Calculated properties

| formula | symmetry | case | method | calculated energy band gap [eV] | lab value |
|---|---|---|---|---|---|
| Al3 B2 N2 P3 | R3m, rhombohedral | - | r2SCAN+SOC | 0.0 | - |
| Cd4SSeTe2 | P-42m | - | DFT-HSE06 | 1.4 | - |
| InAl4P4As | R3m | +1% uniaxial strain along [1-100] | DD-RSH-CAM+SOC | 2.0 | - |
| Mg3Zn3Se5Te | P3m1 | - | DFT-HSE06 | 1.7 | - |
| Mo3WIr2Cu2 | C222 | - | DFT-HSE06 | 0.0 | - |
| Ge2 Sn1 Te2 Ti1 | P4mm, tetragonal | +1.2% uniaxial strain along [001] | WC | 0.0 | - |
| NiAs-type MgTe | P63/mmc | - | PBEsol+D3(BJ) | 0.8 | MgTe (phase not stated): band gap = 3.6 eV |
| Ba3 Nb2 O9 Sr1 | P-3m1, trigonal | - | DD-PBE0 | 5.1 | - |
| Bi1 F1 O1 | R-3m, rhombohedral | on the lattice of ErOF | mTASK | 4.4 | unstrained Bi1 F1 O1 (P4/nmm): band gap = 3.64 eV |
| ordered In0.8Al0.2As | I-4m2, tetragonal | - | DFT-HSE06 | 0.7 | - |
| Ba2BeAs2 | Cmc21 | - | vdW-DF3-opt1 | 0.0 | - |
| SnMo3S5Te3 | P3m1 | - | DFT (LDA) | 0.0 | - |